First-principles data

Within r2SCAN-D4/SMD//B3LYP-D4, the aqueous cleavage of the Si-Ge bond of Si(GeH3)(OH)2-GeH3 (a cluster model of SiGe) by water (3 further explicit waters, in pure water, associative path) (remark: this method missed its lab check; the change with temperature is unreliable; ωB97M-V's barriers for Ge and SiGe are far above those from measured etch rates) is found to have a log10 of the pseudo-first-order Eyring rate constant per bond in s⁻¹ at 80 °C in pure water of 2.5 and a log10 of the pseudo-first-order Eyring rate constant per bond in s⁻¹ at 160 °C in pure water of 2.9. Within LC-ωPBE-D3(BJ)/SMD//B3LYP-D4, the wet-etch step in which aqueous OH⁻ breaks the Si-O bond of the SiO₂ cluster model Si(OSiH₃)F₂-OSiH₃ (no further explicit waters, etchant at 1 mol/L, associative path) (remark: this method missed its lab check; the change with temperature is unreliable; with so few waters the barrier may be far off) is found to have a log10 of the per-bond transition state theory rate in s⁻¹ at 80 °C in 1 M etchant of 1.6. Within LC-ωPBE-D3(BJ)/SMD//B3LYP-D4, the aqueous cleavage of the Si-H bond of SiH2(CH3)-H (a cluster model of hydrogen-rich SiC or SiCO) by F⁻ (3 further explicit waters, etchant at 1 mol/L, associative path) (remark: this method missed its lab check; the change with temperature is unreliable) is found to have a log10 of the per-bond transition state theory rate in s⁻¹ at 80 °C in 1 M etchant of -5.3. the aqueous cleavage of the Si-N bond of Si(OH)3-NH2 (a cluster model of silicon nitride) by HF2⁻ (2 further explicit waters, etchant at 1 mol/L, associative path) was studied in LC-ωPBE-D3(BJ)/SMD//B3LYP-D4 (remark: this method missed its lab check; the change with temperature is unreliable; ωB97M-V's Si-N barriers are far below those from measured etch rates), where its log10 of the per-bond transition state theory rate in s⁻¹ at 80 °C in 1 M etchant equals 5.2. Si–Ge bond cleavage in Si(GeH₃)(OH)₂-GeH₃ (a cluster model of SiGe) by HF in aqueous solution (6 further explicit waters, etchant at 1 mol/L, associative path) was studied in r2SCAN-D4/SMD//B3LYP-D4 (remark: this method missed its lab check; the change with temperature is unreliable; ωB97M-V's barriers for Ge and SiGe are far above those from measured etch rates), where its log10 of the per-bond transition state theory rate in s⁻¹ at 80 °C in 1 M etchant equals 3.9. Within ωB97M-V/C-PCM//B3LYP-D4, the breaking of the Si-C bond by H2O attack on Si(CH₃)(OH)₂-CH₃ (a molecular model of low-k organosilicate) in aqueous media (3 further explicit waters, in pure water, dissociative path) (remark: this method missed its lab check; the change with temperature is unreliable) is found to have a log10 of the pseudo-first-order Eyring rate constant per bond in s⁻¹ at 80 °C in pure water of -19.4 and a log10 of the pseudo-first-order Eyring rate constant per bond in s⁻¹ at 160 °C in pure water of -15.1. the aqueous cleavage of the In-O bond of In(OH)2(H2O)-OGa(OH)2(H2O) (a cluster model of an oxide of In, Ga, Zn or Sn, such as IGZO or ITO) by oxalic acid (3 further explicit waters, etchant at 1 mol/L, a path on which the metal first binds the new group) was studied in PBE0-D3(BJ)/SMD//B3LYP-D4 (remark: this method missed its lab check; the change with temperature is unreliable; the metal has fewer neighbors than in many solids, so may react far more easily than its film; the metal may hold too few waters; ωB97M-V's barriers on metals are below measured ones; forms with a further bridge, which can be much lower, were left out), where its log10 of the per-bond transition state theory rate in s⁻¹ at 80 °C in 1 M etchant equals 6.0. Within ωB97M-V/C-PCM//B3LYP-D4, the cleavage of the Si–N bond of the silicon nitride cluster model SiF₃-NHSiH₃ by HF in aqueous solution (2 further explicit waters, etchant at 1 mol/L, associative path) (remark: this method missed its lab check; the change with temperature is unreliable; rough, as its top isn't a saddle; ωB97M-V's Si-N barriers are far below those from measured etch rates) is found to have a log10 of the per-bond transition state theory rate in s⁻¹ at 80 °C in 1 M etchant of 5.7. Si–O bond cleavage in water of the SiON model cluster Si(NH₂)₂(OH)–OSiH₃ by HF₂⁻ accompanied by NH₄⁺ (3 further explicit waters, etchant at 1 mol/L, its parts already together, associative path) was studied in r2SCAN-D4/SMD//B3LYP-D4 (remark: this method missed its lab check; the change with temperature is unreliable; probably overstates the barrier, as another protonated group would leave first), where its lg(k/s⁻¹) per bond from Eyring theory at 80 °C and c(preassociated etchant) = 1 mol/L equals 1.2. Within PBE0-D3(BJ)/SMD//B3LYP-D4, the aqueous cleavage of the Si-N bond of Si(NHSiH3)(NH2)2-NHSiH3 (a cluster model of silicon nitride) by water (helped by NH3) (3 further explicit waters, etchant at 1 mol/L, associative path) (remark: this method missed its lab check; the change with temperature is unreliable; ωB97M-V's Si-N barriers are far below those from measured etch rates) is found to have a log10 of the per-bond transition state theory rate in s⁻¹ at 80 °C in 1 M etchant of 2.3. Within LC-ωPBE-D3(BJ)/SMD//B3LYP-D4, Si–Si bond cleavage in the silicon cluster model Si(SiH₃)₃-SiH₃ by OH⁻ in the presence of N(CH₃)₄⁺ in aqueous solution (3 further explicit waters, etchant at 1 mol/L, its parts already together, associative path) (remark: this method missed its lab check; the change with temperature is unreliable) is found to have a lg(k/s⁻¹) per bond from Eyring theory at 80 °C and c(preassociated etchant) = 1 mol/L of -0.2. Within PBE0-D3(BJ)/SMD//B3LYP-D4, the silicon nitride wet-etch step in which two HF molecules cleave the Si-N bond of the model cluster Si(NH₂)(OH)₂-N(SiH₃)₂ in water (3 further explicit waters, etchant at 1 mol/L, its parts already together, associative path) (remark: this method missed its lab check; the change with temperature is unreliable; probably overstates the barrier, as another protonated group would leave first; ωB97M-V's Si-N barriers are far below those from measured etch rates) is found to have a lg(k/s⁻¹) per bond from Eyring theory at 80 °C and c(preassociated etchant) = 1 mol/L of 7.4. hydrolytic cleavage of the tantalum–oxygen bond of the Ta₂O₅ model compound TaO(OH)₂-OTaO(OH)₂ by H₃O⁺ in aqueous acid (2 further explicit waters, etchant at 1 mol/L, hydrolysis) was studied in r2SCAN-D4/SMD//B3LYP-D4 (remark: this method missed its lab check; the change with temperature is unreliable; rough, as its top isn't a saddle; the metal has fewer neighbors than in many solids, so may react far more easily than its film; the metal may hold too few waters; ωB97M-V's barriers on metals are below measured ones; forms with a further bridge, which can be much lower, were left out), where its log10 of the per-bond transition state theory rate in s⁻¹ at 80 °C in 1 M etchant equals 4.7 and its log10 of the per-bond transition state theory rate in s⁻¹ at 160 °C in 1 M etchant equals 6.3. Within r2SCAN-D4/SMD//B3LYP-D4, the aqueous cleavage of the Si-Si bond of SiHF-Si on an edge of a ten-atom cage cut from silicon and capped with H, as on a (100) face (a cluster model of silicon) by acid hydrolysis with H3O⁺ (3 further explicit waters, etchant at 1 mol/L, associative path) (remark: this method missed its lab check; the change with temperature is unreliable; probably too high, as the hydronium must stay beside the bond) is found to have a log10 of the per-bond transition state theory rate in s⁻¹ at 80 °C in 1 M etchant of -10.8 and a log10 of the per-bond transition state theory rate in s⁻¹ at 160 °C in 1 M etchant of -8.5. Within PBE0-D3(BJ)/SMD//B3LYP-D4, the oxidation of the Ge-Ge bond in the GeH₂(OH)-GeH₃ cluster (a model for germanium) by H₂O₂ in the presence of HF in aqueous medium (3 further explicit waters, etchant at 1 mol/L, its parts already together, multistep oxidation) (remark: this method missed its lab check; the change with temperature is unreliable; ωB97M-V's barriers for Ge and SiGe are far above those from measured etch rates) is found to have a lg(k/s⁻¹) per bond from Eyring theory at 80 °C and c(preassociated etchant) = 1 mol/L of -4.6. the aqueous cleavage of the Si-O bond of Si(OSiH3)F2-OSiH3 (a cluster model of SiO2) by H3PO4 with H3O⁺ (3 further explicit waters, etchant at 1 mol/L, its parts already together, associative path) was studied in ωB97M-V/C-PCM//B3LYP-D4 (remark: this method missed its lab check; the change with temperature is unreliable), where its lg(k/s⁻¹) per bond from Eyring theory at 80 °C and c(preassociated etchant) = 1 mol/L equals -2.7 and its lg(k/s⁻¹) per bond from Eyring theory at 160 °C and c(preassociated etchant) = 1 mol/L equals -1.9.